Compound, Symmetry, Functional, Width of hyperbolic range [eV], Mean interband ε2 from 800 to 2500 nm
ZrAuAl, #187, DFT (r2SCAN), 0.00, 16